Calculated properties

A Ga atom (with a share of the trapped electrons; neighbours O at 1.89, 1.89 and 1.99 Å; nearest metal Ga at 2.43 Å; 1.57 Å from the defect) at an O vacancy (charge 0; the missing O was bonded to 3 Ga; nearest metals Ga at 1.5 Å, Ga at 1.6 Å, Ga at 2.6 Å, Ga at 3.5 Å and Zn at 3.5 Å) in non-crystalline In–Ga–Zn oxide with [In]:[Ga]:[Zn] = 1:4:1 was studied in r2SCAN ΔSCF (remark: not checked against measurements; a learned potential made the glass), where its Ga 2p chemical shift in binding energy, referenced to the average of all Ga sites in the defect-free film equals -0.13 eV.

Rh thermal ALD on Rh(211) (precursor: RhCp(1,3-butadiene), reactant: O2) (doses: 10 Pa for 2 s then 100 Pa for 10 s, with 5 s purges) was studied in a mean-field microkinetic model on rev-vdW-DF2 (worse than guessing on published processes) (remark: this model missed its lab check; every site acts as a step edge in the model; the precursor already loosens a ligand as it lands; the model has no sink for the precursor's carbon, so any that stays limits growth; crowding rests on a rough rule; saturation is unsure, as dense layers rebuild the surface; no growth of Rh, with solid RhO2 favoured; that may be false, as this functional puts deposition too far uphill), where its net Rh loading per cycle at T = 100 °C equals 0.010 atoms/nm² and its net Rh loading per cycle at T = 200 °C equals 0.00 atoms/nm².

A Zn atom (bonded to 4 O; 3.97 Å from the defect) at an O vacancy (charge 0; the missing O was bonded to 2 In and 2 Zn; nearest metals Zn at 1.5 Å, Zn at 1.6 Å, In at 2.3 Å, In at 2.6 Å and Zn at 2.9 Å) in amorphous indium-zinc oxide (1:2 In:Zn) was studied in DFT (r2SCAN) (remark: such values missed their lab check; a learned potential made the glass), where its ⁶⁷Zn quadrupole coupling C_Q (eQV_zz/h) equals 23.3 MHz and its quadrupolar asymmetry parameter ηQ equals 0.35.

the reaction AlH(CH3)2* → AlH(CH3)* + CH3* on Al/Sc-terminated Al3Sc(111) precovered with 2.5 Me-amd per nm² (2.03 nm² cell, Me-amd: N,N'-dimethylacetamidinate) was studied in r2SCAN+rVV10//rev-vdW-DF2 (remark: the same calculation in rev-vdW-DF2 missed its lab check on clean surfaces' barriers; the barrier may be too high, as the path starts above the reactants' lowest state; the surface itself rearranges; the layer rearranges into a higher form than its reference, and a lower one may exist; the clean surface's cell may differ in width), where its ETS(covered) − ETS(clean), both relative to the gas phase equals 0.50 eV.

B at the Be position in wurtzite BeO in P63mc (charge -3, C1 symmetry, atom: the defect's B, with 1 O and 4 Be as neighbours) was studied in DFT (r2SCAN), where its highest single-atom vibrational wavenumber with all other atoms frozen equals 1098 1/cm, its single-atom vibrational frequency along the axis of intermediate stiffness with all other atoms frozen equals 685 1/cm and its Einstein wavenumber along the softest principal axis (all other atoms fixed) equals 525 1/cm.

Pt at the In position in zincblende InP in F-43m (net spin 2 μB at charge +1 and 3 μB at charge 0) was studied in hybrid DFT (HSE06) (remark: the spin is unsure; such barriers missed their lab check, and real ones can be far lower), where its classical electron capture barrier at charge +1 from the configuration coordinate diagram equals 1.09 eV, its activation barrier for capture of an electron at charge +1, Marcus model equals 1.49 eV and its Marcus barrier for valence-band hole capture by the 0 charge state equals 0.04 eV.

Within DFT (r2SCAN), an O vacancy with added H near the interface of amorphous ZrO2 on amorphous Al2O3 (0.1 Å into the amorphous Al2O3 from interface 1) (remark: one site in one model; the glass itself may hold the carrier; includes a wider rearrangement of the stack; the same calculation in HSE06 missed its lab check) is found to have an E(0/-1) − EV, with EV of amorphous ZrO2 of 3.88 eV.

Within LAK ΔSCF on r2SCAN geometries, an In atom (with a share of the trapped electrons; neighbours O at 2.10, 2.13, 2.16 and 2.24 Å; nearest metal In at 2.83 Å; 2.65 Å from the defect) at interstitial H (charge -1; as a hydroxyl; nearest metals Zn at 2.4 Å, In at 2.7 Å, In at 2.8 Å, In at 2.8 Å and Ga at 3.4 Å) in amorphous In-Ga-Zn oxide (In:Ga:Zn = 4:2:3) (remark: not checked against measurements; a learned potential made the glass; it may ionize in a larger cell; metals trap two of the electrons, and in HSE06 such forms are almost never as stable as charge +1; includes a lasting rearrangement of the glass; without the cell's charged background, about 0.2 eV higher per unit of positive charge) is found to have an In 3d chemical shift in binding energy, referenced to the average of all In sites in the defect-free film of -0.15 eV.